Simulation summary

1. Ca2RhGeSn (010) surface (space group C2/m), slab thickness = 8.8 Å: HSEsol electronic density of states near the Fermi level (within about 0.2 eV) 0.315 states/eV per atom
2. Zr6Cu2PN (space group C2/m): hybrid DFT (HSE06) electronic density of states near the Fermi level (within about 0.4 eV) 0.511 states/eV per atom, formation energy referenced to the Cmcm phases of Zr<sub>3</sub>CuN and Zr<sub>3</sub>CuP 12.21 meV per atom
3. CuPt<sub>2</sub>Co<sub>2</sub>(110) surface (space group No. 44), 6.4 Å slab: HISS (remark: doubtful: the run may have ended in a false, metastable or unconverged electronic or spin state) electronic density of states near the Fermi level (within about 0.2 eV) 0.250 states/eV per atom, spin polarization around the Fermi energy -14.77 %, max. atomic spin moment m<sub>s</sub> 2.468 μ_B
4. In<sub>2</sub>Au<sub>4</sub>Sb (space group No. 11), neutral gold vacancy defect (Vac<sub>Au</sub>) (7-fold site), 28 atoms per supercell: DFT (PBEsol) electronic density of states near the Fermi level (within about 0.4 eV) 0.407 states/eV per atom
5. CdHg4STe4 (space group Imm2), (100) surface, 9.0 Å film: HSE12s calculated minimum direct band gap 1.492 eV
6. Co3PdN (space group Pm-3m), Cu substituting for Pd, 1 in 8: hybrid DFT (HSE06) (remark: doubtful: the cell isn't fully relaxed) substitution energy E<sub>sub</sub> 0.64 eV
7. rhombohedral BiAlO3 (space group R3c), Ta substituting for Al, 1 in 8: DFT (PBEsol) (remark: doubtful: the cell may not be fully relaxed) substitution energy E<sub>sub</sub> 2.87 eV
8. Hg2Zn3Te5 (space group R3m): PET-OMAD-S (machine-learned potential) bulk elastic modulus 45 GPa
9. double perovskite ReZnBa<sub>2</sub>O<sub>6</sub>, neutral oxygen vacancy defect (Vac<sub>O</sub>), 40-atom cell, chemical potentials of the pure elements: MACE-MPA-0 (machine-learned potential) energy of formation 4.66 eV
10. YLaO<sub>3</sub> (space group No. 187): B1WC calculated E<sub>gap</sub> 3.12 eV
11. WTiO<sub>3</sub>(001) surface (space group No. 12), 13.3 Å slab: DFT (r2SCAN) electronic density of states near the Fermi level (within about 0.2 eV) 0.583 states/eV per atom
12. VMoP2 (space group P-3m1), (10-10) surface, 8.1 Å film: AM05 (remark: doubtful: it includes the strain energy of another functional's geometry) E<sub>surf</sub> 2.00 J/m²
13. Pt<sub>2</sub>CoCr (space group No. 123): PBEsol+DMFT largest persistent d-electron local moment in the paramagnet 2.761 μ_B, largest instantaneous d-shell magnetic moment 3.245 μ_B
14. Ga<sub>5</sub>Sr(11-20) surface (space group No. 191), 6.8 Å slab: HSEsol calculated E<sub>gap</sub> 0.00 eV
15. Ga<sub>2</sub>InN<sub>2</sub>As (space group No. 156), neutral arsenic-on-indium antisite (As<sub>In</sub>) (site 1 of 2), 48 atoms per supercell: DFT (r2SCAN) (remark: doubtful) net spin magnetisation per cell 0.000 μ_B
16. Ni<sub>2</sub>MoSi<sub>3</sub>(11-20) surface (space group No. 160), 5.6 Å slab: DFT (PBEsol) vacuum work function 4.59 eV
17. CdNa<sub>2</sub>SiSe<sub>4</sub>(001) surface (space group No. 121), 9.9 Å slab: DFT (r2SCAN) EA 5.52 eV
18. SnTi<sub>4</sub>Te<sub>8</sub>(001) surface (space group No. 216), 5.6 Å slab: DFT (PBEsol) magnetic moment per atom 0.00 μB/atom
19. B2 AlIr (space group No. 221), substitutional magnesium on the aluminum site (Mg<sub>Al</sub>), 1 out of 16: DFT (r2SCAN) lattice constant a 2.996 Å, mean dopant–neighbour distance over the 8 closest atoms 2.635 Å, per-atom volume change ΔV/V<sub>0</sub> 0.268 %
20. Ti<sub>2</sub>WZr<sub>2</sub>C<sub>5</sub> (space group No. 160), substitutional aluminum on the zirconium site (Al<sub>Zr</sub>) (site 1 of 2), 1 out of 8: DFT (r2SCAN) lattice constant a 3.156 Å, c lattice constant 38.79 Å, mean dopant–neighbour distance over the 6 closest atoms 2.258 Å, per-atom volume change ΔV/V<sub>0</sub> -1.223 %
21. SnCu<sub>3</sub>, film, in (001) orientation,, thickness ≈ 10 Å, In substituted for the outermost Sn: vdW-DF3-opt1 electronic density of states near the Fermi level (within about 0.2 eV) 0.335 states/eV per atom
22. HfNbRh6 (space group P4/mmm), neutral Hf vacancy, 32-atom cell: r2SCAN+SOC electronic density of states near the Fermi level (within about 0.4 eV) 0.838 states/eV per atom
23. Sn<sub>4</sub>PtPd<sub>2</sub> (space group No. 12): DFT (PBEsol) atomic volume 20.9 Å³/atom
24. Cd<sub>2</sub>Au<sub>6</sub>Mn (space group No. 12): PET-OMat-S (machine-learned potential) (remark: not the ground state) arithmetic mean of the Voigt and Reuss shear moduli 22.09 GPa, polycrystalline Young's modulus (Hill) 61.97 GPa, maximum zone-centre vibrational frequency of the computational cell 149.3 cm^-1, ν (Hill average) 0.403, v<sub>L</sub> (polycrystal) 3.024 km s⁻¹, aggregate shear-wave velocity V<sub>S</sub> 1.221 km s⁻¹